Simulation summary

With HSE06, we obtain for Y on Al's site next to interstitial H in alpha-Al2O3 in R-3c (charge 0, spin 1/2, about C1 symmetry, nucleus: O with 4 Al at 1.85 to 1.98 Å and 1 H at 2.06 Å, 2.06 Å from the atom with the most spin) (remark: this charge is never the stable one) a smallest-magnitude principal value of the ¹⁷O hyperfine tensor of -29.2 MHz, an intermediate-magnitude principal value of the ¹⁷O hyperfine tensor of -29.3 MHz, a ¹⁷O principal hyperfine coupling constant (largest in magnitude) of -56.3 MHz and a core spin-polarisation contribution to A<sub>iso</sub>(¹⁷O) of 6.60 MHz. With binary-encounter-Bethe (BEB) theory on Hartree-Fock orbitals with an ωB97M-V threshold, we obtain for gaseous GaCl2(OMe) (name: dichloro(methoxo)gallium) (remark: this method missed its lab check) a maximum total electron-impact ionization cross section of 12.5 Å². With r2SCAN-D4//ωB97X-D3(BJ), we obtain for the gas-phase dissociative ionization e⁻ + MnCp(CO)2(NCMe) → MnCp(CO)2 + MeCN⁺ + 2 e⁻ (NCMe: acetonitrile) (remark: not checked against measurements; the double hybrid and the other functionals disagree; a ground state's spin is unsure) a 0 K thermochemical limit for the reaction of 13.08 eV. With r2SCAN+rVV10, we obtain for potassium-substituted perovskite CaTiO<sub>3</sub> with 1 O vacancy, 2 K for Ca per 8 formula units (lowest arrangement found, stress-free, space group Pm, pseudocubic axes a ≤ b ≤ c) (remark: not checked against measurements; the perovskite cell's tilts and polarity may come from its cation order; the cell is polar, so this may be a frozen ferroelectric's response; includes local shifts around the defects) an ionic polarization calculated from formal charges of 11.2 μC cm⁻². Calculations on an O atom (bonded to 1 Ga and 3 Zn; 2.87 Å from the defect) at interstitial H (charge +1; as a hydroxyl; nearest metals Zn at 2.5 Å, Zn at 2.5 Å, Zn at 2.5 Å, Zn at 2.8 Å and Zn at 2.8 Å) in a-GaZnO (Ga:Zn = 1:2) with HSE06 on r2SCAN geometries (remark: such values missed their lab check; a learned potential made the glass) yield a C_Q (e²qQ/h) of ¹⁷O of 2.59 MHz. Calculations on Na in an interstitial site at the intrinsic (111) stacking fault in cubic AlN (aluminum nitride) in F-43m, #216 (charge +1, relative to its lowest site in the bulk on the polar fault's lower-energy side) with HSE06 on r2SCAN geometries (VASP) (remark: not checked against measurements; uncertain by about 0.02 eV from the potential step across the fault) yield a defect site energy at a distance of 1.2 Å from the central plane of the fault in the cation-face direction (coordination: 6 N, 3 Al) of -1.027 eV. Calculations on gaseous Al(C5Me5) (name: (pentamethylcyclopentadienyl)aluminium) with binary-encounter-Bethe (BEB) theory on G0W0 levels//ωB97X-D3(BJ) (remark: not checked against measurements) yield an electron-impact TICS at 8 eV of 0.227 Å², an electron-impact TICS at 10 eV of 1.89 Å², an electron-impact TICS at 12 eV of 3.51 Å², an electron-impact TICS at 15 eV of 6.73 Å², an electron-impact TICS at 20 eV of 13.6 Å² and an electron-impact TICS at 30 eV of 22.8 Å². With r2SCAN with HSE06 band edges, we obtain for Ru on Zr's site in ZrSiO4 in I41/amd an upper limit of the stable charge-state range of 2 e. Calculations on aqueous In-As scission with OH⁻ as the etching species (In(OH)<sub>2</sub>(H<sub>2</sub>O)-AsH<sub>2</sub> cluster for InAs) (no further explicit waters, etchant at 1 mol/L, hydrolysis) with PBE0-D3(BJ)/SMD//B3LYP-D4 (remark: this method missed its lab check; includes the metal's uptake of water; the metal may hold too few waters; with so few waters the separated reactants lie too high, so the etchant seems too reactive) yield a ΔG of the reactant complex vs. separated reactants (25 °C) of -77.3 kJ/mol, a free energy of activation for step 1 (In-As bond rupture with In-O bond formation) relative to the separate reactants at 25 °C of 28.0 kJ/mol, a free energy of the intermediate referenced to the isolated reactants, bond broken with no new group other than water on the metal, T = 25 °C of 25.4 kJ/mol, a Gibbs energy ΔG of transition state 2 (transfer of hydrogen) relative to the infinitely separated reactants at 25 °C of 24.3 kJ/mol and a ΔG(separated reactants → product complex) at 25 °C of -22.0 kJ/mol. With r2SCAN, we obtain for the V_Si–Cl complex in orthorhombic ZrSi<sub>2</sub> (zirconium silicide) in Cmcm, #63 (the lowest of the inequivalent Si sites, Cl next to 10 Si and 4 Zr) a Cl Bader charge of -0.76 e and a V<sub>Bader</sub>(Cl) of 18.8 Å3. Calculations on the etch step (*N)2(*NH)SiF + HF(g) → (*N)2SiF2···*NH2 (HF adding across the Si-N back bond (to *NH), with a neighbouring group of the surface as the proton's relay) on β-Si3N4(0001) with 6.0 NH2 and 6.0 NH per nm² (1.50 nm² cell) with HSE06-D3(BJ)//r2SCAN+rVV10 (remark: r2SCAN+rVV10 missed its lab check on barriers; a higher saddle may lie on the way; other bonds change too) yield an E<sub>a</sub> from the adsorbed state of 1.40 eV and a transition state energy with respect to the separated reactants of 0.69 eV. Calculations on InGaZnO4 (R3m) with Ce on 6.25% of the Ga sites (7.7×10²⁰ cm⁻³) (crystal with Ga and Zn in separate layers, periodic array of neutral dopants, at the undoped r2SCAN lattice, no spin-orbit coupling) with LAK on r2SCAN geometries (remark: not checked against measurements; its carriers are neither clearly free nor bound) yield a mean energy of the third-lowest majority-spin Ce f level in the conduction band (above the valence band edge) of 5.22 eV, a bottom of the third-lowest majority-spin Ce f level in the conduction band (above the valence band edge) of 5.18 eV, a top of the third-lowest majority-spin Ce f level in the conduction band (above the valence band edge) of 5.22 eV, a filling of the third-lowest majority-spin Ce f level in the conduction band of 0.0 % and a share on Ce of the third-lowest majority-spin Ce f level in the conduction band of 87 %. With r2SCAN+rVV10, we obtain for interstitial Si in stibnite Sb2S3 in Pnma a closest silicon–sulfur distance, charge state +4 of 2.09 angstrom, a closest silicon–sulfur distance, charge state +2 of 2.11 angstrom and a closest silicon–sulfur distance, charge state 0 of 2.12 angstrom. Calculations on F_i in amorphous InGaZnO<sub>4</sub> (at a site where it rests at charge -1 as a fluoride ion, with F bonded to In at 2.10 Å, Zn at 2.24 Å, In at 2.32 Å, Fermi level at the conduction band minimum, against ½F2) with HSE06 (remark: a learned potential made the glass; not checked against measurements; one site in one model; includes a lasting rearrangement of the glass) yield a formation energy in charge state -1 of -3.41 eV. With harmonic transition-state theory on optB88-vdW//rev-vdW-DF2, we obtain for SiH<sub>3</sub>SiH* → SiH<sub>3</sub>* + SiH* on the Mo/Si-terminated tetragonal MoSi<sub>2</sub>(110) surface (remark: the same calculation in rev-vdW-DF2 missed its lab check on barriers) a log10 of the rate constant of the forward reaction in s⁻¹ at 200 °C of 6.8, a log10 of the rate constant of the forward reaction in s⁻¹ at 300 °C of 7.9, a log10 of the rate constant of the forward reaction in s⁻¹ at 400 °C of 8.7 and a log10(k<sub>rev</sub>/s⁻¹) at 300 °C, per site at unit coverages of 8.4. Calculations on a Ga atom (bonded to 5 O; 3.86 Å from the defect) at interstitial H (charge +1; as a hydroxyl; nearest metals Zn at 2.4 Å, Ga at 2.6 Å, In at 2.7 Å, Ga at 2.9 Å and Ga at 3.3 Å) in amorphous indium gallium zinc oxide with an atomic ratio of In:Ga:Zn = 1:4:1 with r2SCAN (remark: not checked against measurements; a learned potential made the glass; without the cell's charged background, about 0.2 eV higher per unit of positive charge; with the core hole its sign may differ) yield a Ga 1s XPS binding energy shift (initial-state approximation) referenced to the mean of all Ga sites in the defect-free film of 0.08 eV and an initial-state Ga 1s core-level binding energy shift relative to the same atom in the defect-free structure of 0.02 eV. With PBE0-D3(BJ)/SMD//B3LYP-D4, we obtain for acid hydrolytic scission of the B–N bond in B(NH<sub>2</sub>)<sub>2</sub>–NHB(NH<sub>2</sub>)<sub>2</sub> by H<sub>3</sub>O⁺ in water (boron nitride cluster model) (3 further explicit waters, etchant at 1 mol/L, associative path) (remark: this method missed its lab check) a G<sub>rel</sub> of the 3rd intermediate (adduct, T = 25 °C, zero at isolated reactants) of -69.2 kJ/mol, a ΔG<sub>IM4</sub> relative to the sum of the isolated reactants (adduct, T = 25 °C) of -31.7 kJ/mol, a Gibbs free energy at 25 °C of adduct intermediate Int5 referenced to the infinitely separated reactants of -49.1 kJ/mol, a ΔG(TS6, B–N cleavage) vs. separated reactants at 25 °C of -17.4 kJ/mol and a ΔG(separated reactants → product complex) at 25 °C of -48.3 kJ/mol. With r2SCAN ΔSCF on r2SCAN+rVV10 geometries, we obtain for a surface Mo atom (bonded to 10 Mo, and to 2 C and Ni of the adsorbate; 0.1 Å above the adsorbate-free surface's top heavy atom; one of 2 alike) beside reacted NiCp2 (split into C10H9Ni (on Mo) and H (on Mo)) on adsorbate-free Mo (110) facet (coverage 0.89 per nm²) (remark: its lab check passed, but had no case like this; other products may be lower) a binding energy of the Mo 3d5/2 photoemission line (zero at the Fermi level, calibrated using one measured line) of 227.69 eV, a ΔBE(Mo 3d5/2) vs. the substrate peak of -0.20 eV, an initial-state Mo 3d5/2 chemical shift referenced to the substrate signal of -0.05 eV and a final-state term of ΔE<sub>B</sub>(Mo 3d5/2) relative to the substrate peak of -0.15 eV. With PBE0-D3(BJ) on r2SCAN+rVV10 geometries, we obtain for the reaction Sn-O + H2 → Sn-H + H-O of one molecule with one Sn-O bond in amorphous phase of ZnSnO<sub>3</sub> (at one 2 Å bond picked as typical, with the attacked Sn bonded to 5 O, and the leaving O to 2 Sn and 1 Zn at angles of 126° and 132° to the bond) (remark: the same calculation in r2SCAN+rVV10 missed its lab check on reaction energies; a learned potential made the glass; the search is unsure in glasses with a metal; reducing the cations instead may be far more favourable; the attacked bond doesn't fully break) a net reaction energy E<sub>rxn</sub> (reference: molecule in vacuum and empty glass matrix, negative values favorable) of 0.90 eV. Calculations on a 4-atom Mg cluster on bare Si(100), with buckled dimers (p(2×2)) (lowest form found, unreacted with the surface) with PBEsol (remark: the same calculation in r2SCAN+rVV10 missed its lab check) yield a per-atom energy with the bulk metal as zero of -0.28 eV, an E<sub>b</sub>/n relative to isolated gas-phase atoms (positive = bound) of 1.99 eV and a fragmentation energy into adsorbed clusters of 2 and 2 atoms of 0.66 eV. With HSE06 + transition-state theory with r2SCAN prefactors, we obtain for H interstitial in amorphous In-W-Zn-O (In:W:Zn = 3:1:2) (155-atom sample no. 4) (remark: a learned potential made the glass; the activation energy is too high, to judge by measurements on In-Ga-Zn oxides) an E<sub>a</sub> from an Arrhenius fit of the defect diffusivity over 100–400 °C, charge state +1 of 1.48 eV and a lg(D<sub>0</sub> / cm² s⁻¹), charge state +1, Arrhenius fit over 100–400 °C of -2.2. Calculations on Al at a substitutional site neighboring Be at a substitutional site (Al<sub>C</sub>–Be<sub>C</sub>) in cubic diamond (C) (charge 0, spin 1/2, about Cs symmetry, nucleus: C with 4 C at 1.53 to 1.55 Å, 2.41 Å from the atom with the most spin) with PBEsol on HSE06 geometries yield a ¹³C isotropic hyperfine parameter a<sub>iso</sub> of 12.2 MHz, an axial component b of the carbon-13 hyperfine tensor (A∥ = a + 2b) of 3.70 MHz and a site spin magnetisation (Voronoi-cell integration) of 0.026 electrons. With transition-state theory on r2SCAN+rVV10, we obtain for the ligand transfer F* + SiI(CH3)3 → I* + SiF(CH3)3, which hands I to a top Li atom (originally bonded to 5 F) on (100) facet of LiF (1.18 nm² cell) (remark: this method missed its lab check on barriers; the products lie above the transition state) a log10 of the kinetic constant in s⁻¹ for the adsorbed molecule passing over the barrier at 150 °C of -3.2, a log10 of the kinetic constant in s⁻¹ for the adsorbed molecule passing over the barrier at 250 °C of -0.2 and a log10 of the kinetic constant in s⁻¹ for the adsorbed molecule passing over the barrier at 350 °C of 1.9. Calculations on the reaction Ir(EtCp)(cod)* → Ir(cyclo[C(CHCH3)CHCHCHCH])(cod)* + H* on Ir(211) precovered with 7.7 CO per nm² (1.82 nm² cell, cod: 1,5-cyclooctadiene) with optB88-vdW//rev-vdW-DF2 (remark: the same calculation in rev-vdW-DF2 missed its lab check on clean surfaces' barriers) yield a transition-state energy relative to the adsorbed reactant of 0.67 eV. Calculations on Ga on Si's site next to S on C's site in 4H-SiC in P63mc (4H polytype, charge 0, spin 1/2, on the hexagonal site of C and the hexagonal site of Si, about C1 symmetry, nucleus: Si with 3 C at 1.83 to 1.84 Å and 1 S at 2.19 Å, with the most spin) with DD-PBE0 on HSE06 geometries (remark: may not be the lowest state of this charge; the cell is far too small for this state; sensitive to the k-mesh) yield a site spin magnetisation (Voronoi-cell integration) of 0.109 electrons. With HSE06 ΔSCF on r2SCAN+rVV10 geometries, we obtain for a surface O atom (bonded to 2 Ta, and to Ta of the adsorbate; 1.8 Å below the adsorbate-free surface's top heavy atom) beside the adsorbed product of the step O-H* + Ta(NMe2)5 → O-Ta(NMe2)4* + HNMe2 on amorphous Ta<sub>2</sub>O<sub>5</sub> with 4.7 OH groups/nm² (coverage 0.79 per nm²) (remark: its lab check passed, but had no case like this; one small patch, and a learned potential made the glass; the surface is metastable, as it has a lower form; the product may have lower forms) an O 1s binding energy (referenced to the vacuum level of the adsorbate-free surface, calibrated to one measured line) of 535.32 eV and a ΔBE(O 1s) vs. the substrate peak of 0.00 eV. Calculations on a near-interface Ga dangling bond (three N neighbours) with an extra F, SiO<sub>2</sub> on GaN(1-100) (0.6 Å into the GaN from interface 1) with HISS (remark: one site in one model; the site was built around H, so may be tight; a lower structure may be missing; not checked against measurements) yield a F binding energy at fixed charge state q = 0 (free-atom reference, positive = bound) of 5.24 eV, a binding energy relative to an isolated F atom (positive if bound) with the Fermi level at the valence band maximum of GaN of 1.96 eV, an E<sub>b</sub> vs. free F atom (E<sub>F</sub> = E<sub>v</sub> + E<sub>g</sub>/2 in GaN, > 0 if bound) of 3.98 eV and a F binding energy relative to the gas-phase atom (positive when bound, electron chemical potential at the GaN CBM) of 5.24 eV. Calculations on an H atom (neighbours Ga at 1.70 Å (which has 4 O), In at 2.04 Å (2 O); nearest O at 2.54 and 2.68 Å) at an O vacancy holding one H (charge 0; as H on metal; the missing O was bonded to 1 In, 1 Ga and 1 Zn; nearest metals Ga at 1.7 Å, Zn at 1.9 Å, In at 2.5 Å, In at 3.7 Å and In at 3.9 Å) in amorphous In-Ga-Zn oxide (In:Ga:Zn = 2:1:1) with LAK on r2SCAN geometries (remark: a learned potential made the glass; it may ionize in a larger cell; this form is never the stable one in HSE06) yield a l = 0 component of the spin population in the atom's PAW augmentation sphere of 0.019 electrons. With HISS, we obtain for V_Ga near the interface of pseudomorphic Al<sub>0.25</sub>Ga<sub>0.75</sub>N on GaN(0001) (1.0 Å into the Al0.25Ga0.75N from interface 2, the N face, (000-1), of GaN against Al0.25Ga0.75N, at a site bonded to 4 N) (remark: one site in one model; the defect moves or rebonds away from this site; not converged with the cell's size; the same calculation in HSE06 missed its lab check) an ε(+4/+3) − E<sub>VBM</sub>, GaN of 0.45 eV and an ε(+3/0) − E<sub>VBM</sub>, GaN of 1.01 eV. With r2SCAN, we obtain for a free-standing [100] NW (diameter 0.47 nm) of tetragonal Os<sub>2</sub>Al<sub>3</sub> intermetallic in I4/mmm, #139 (4 atoms per repeat, as Al2Os2) (remark: not checked against measurements; the relaxation wasn't fully converged; magnetic here, unlike the bulk, perhaps spuriously) an E − E<sub>bulk</sub> per atom (0 K, μ of excess atoms set to that of metallic Os) of 2.207 eV atom⁻¹ and a nominal-area surface energy γ (0 K, excess atoms at the chemical potential of bulk Os metal) of 3.06 J/m2. With rev-vdW-DF2, we obtain for SiHCl<sub>3</sub> on CoSi<sub>2</sub>(111), Si-terminated, precovered with acac (3.4 nm⁻²) (1.49 nm² cell, acac: acetylacetonate) (remark: the layer rearranges into a lower form than its reference; the layer has a lower arrangement that the search missed) a largest Cl-Si bond length inside the adsorbate of 2.05 angstrom and a silicon–hydrogen bond length in the adsorbate of 1.48 angstrom. Calculations on the Ge-Ge bond scission of the Ge model cluster GeH(OH)<sub>2</sub>-GeH<sub>3</sub> by HF in the presence of H<sub>3</sub>O⁺ in water (3 further explicit waters, etchant at 1 mol/L, its parts already together, associative path) with r2SCAN-D4/SMD//B3LYP-D4 (remark: this method missed its lab check; the change with temperature is unreliable; ωB97M-V's barriers for Ge and SiGe are far above those from measured etch rates) yield a log10 k (Eyring, per bond, k in s⁻¹, 80 °C, 1 M preassociated etchant) of -11.4.